compound	symmetry	system	method	remark	³⁵Cl isotropic hyperfine coupling constant [MHz]	A_aniso(³⁵Cl) (A∥ = A_iso + 2A_aniso) [MHz]
4H-CSi	-	chlorine-boron pair (ClC–BC), 4H polytype, charge -1, spin 1/2, on the hexagonal site of C and the quasi-cubic site of C, about C1 symmetry, nucleus: Cl with 3 Si at 2.20 to 2.45 Å, part of the defect, 2.45 Å from the atom with the most spin	r2SCAN on HSE06 geometries	the isotropic part lacks core polarization; in a test radical the isotropic part was over 25% off the all-electron value	39.8	2.36
α-Al2O3	R-3c	Cl on O's site next to Zr on Al's site, charge +1, spin 1/2, about C1 symmetry, nucleus: Cl with 3 Al at 2.13 to 2.27 Å and 1 Zr at 2.39 Å, part of the defect, 2.39 Å from the atom with the most spin	HSE06	the isotropic part lacks core polarization; in a test radical the isotropic part was over 25% off the all-electron value	-1.48	1.20